DFT results

According to ωB97X-D3(BJ), the reactant complex of the gas-phase insertion MoH2(EtCp)2 + SiH2 → MoH(EtCp)2(SiH3) (calculated as a singlet) has a Mo-H distance (bond that the reaction breaks) of 1.73 Å, a Mo-H Mayer bond order (bond that the reaction breaks) of 0.58, a Mo-Si distance (bond that the reaction forms) of 2.92 Å, a Mo-Si Mayer bond order (bond that the reaction forms) of 0.48, a Si-H distance (bond that the reaction forms) of 1.82 Å and a Si-H Mayer bond order (bond that the reaction forms) of 0.34.
According to transition-state theory on r2SCAN+rVV10, the etch step CHF3(g) → CF2 (near the surface, with no covalent bond to it) + F (on 2 Zr) + H (on 1 O) (CHF3 breaking its C-F bond) on adsorbate-free m-ZrO2(001) (in-plane supercell area: 1.07 nm2) (remark: not checked against measurements; other bonds change too; the surface is metastable, as it has a lower form) has a log10 of the rate of crossing the barrier in s⁻¹ (from the gas at 1 Torr, per free site, 25 °C) of 1.5, a log10 of the rate of crossing the barrier in s⁻¹ (from the gas at 1 Torr, per free site, 250 °C) of 1.6, a log10 of the rate of crossing the barrier in s⁻¹ (from the gas at 1 Torr, per free site, 600 °C) of 1.9, a log10 of the rate constant of crossing the barrier in s⁻¹ (from the adsorbed state, 25 °C) of 2.4, a log10 of the rate constant of crossing the barrier in s⁻¹ (from the adsorbed state, 250 °C) of 6.7 and a log10 of the rate constant of crossing the barrier in s⁻¹ (from the adsorbed state, 600 °C) of 9.1.
According to r2SCAN with semicore states, a Ga atom (bonded to 4 O at 1.84 to 1.89 Å) (the 2nd highest in coupling of 3 such) in a-InGaO (In:Ga = 1:5) (pristine, quenched model 3) (remark: such values missed their lab check; a learned potential made the glass) has a quadrupole coupling C_Q of ⁷¹Ga of 11.5 MHz.
According to rev-vdW-DF2//r2SCAN+rVV10, the reaction Si-H* + NiCp2 → Si-Ni(C5H5)* + CpH (ligand exchange on a hydrogen-ended surface) on Si(100)-2×1 with both atoms of every dimer capped by a single H (1.18 nm² simulation cell) (remark: not checked against measurements; includes a rearrangement after desorption) has a desorption energy of the gaseous product of -0.09 eV.
According to GGA-PBEsol, the band of the rock of CH3 bonded to three Mo (the lower in wavenumber of 2 such; one mode per cell) at the reacting site after the step Pt(MeCp)Me3 → Pt(MeCp)Me2* + Me* on bare Mo(110) surface (slab model with a cell area of 1.1 nm²) (remark: not checked against measurements; other bonds also changed, which the equation doesn't show; the product may have lower forms) has an infrared intensity (per cell, field normal to the surface) of 0.2 km/mol.
According to RPBE//r2SCAN+rVV10, the etch step (*Si)GeCl3 → *SiCl + GeCl2(g) (GeCl2 leaving; once the site has reacted with 2 HCl) on Si0.5Ge0.5(100)-(2×1), with one Cl on each dimer atom (at the Ge that starts bonded to Cl at 2.15, Cl at 2.15, Cl at 2.15 and Si at 2.43 Å, whose 2.15 Å bond breaks, whose 2.43 Å bond breaks, 1.22 nm² cell) (remark: r2SCAN+rVV10 missed its lab check on barriers; includes the strain of a crowded layer; one random arrangement of the alloy) has an activation barrier of 0.63 eV.
At the harmonic transition-state theory on r2SCAN+rVV10//rev-vdW-DF2 level, Cl transfer to the surface (SiH2Cl2* → SiH2Cl* + Cl*) on the Si-terminated TaSi2(10-12) slab with a preadsorbed F layer of 15.7 atoms nm⁻² (periodic surface cell of 1.53 square nanometres) (remark: the same calculation in rev-vdW-DF2 missed its lab check on clean surfaces' barriers; the layer has a lower arrangement that the search missed; the surface itself rearranges; counts from the reactant's rearranged layer; the top may be too high, as its layer is in a higher form than the reactant's; the search may have missed a lower arrangement of the layer; may include a further rebuilding of the surface) shows a log10 of the reaction probability per collision from the gas (300 °C, if the layer doesn't block it) of -29.0.
At the RPBE level, Sn transport along the coincidence interface of Mo(110) with TiN(111), Ti-terminated (near-coincidence 14:13 cell, rotated through 0.8°, TiN layer under 0.2% and -2.7% in-plane strain) (remark: the same calculation in r2SCAN missed its lab check; an idealized interface) shows an energy of the substitutional Sn above the most stable state of Sn there of 0.00 eV and an energy of the pair of substitutional Sn and a vacancy on Mo sites above the most stable state of Sn there of 1.89 eV.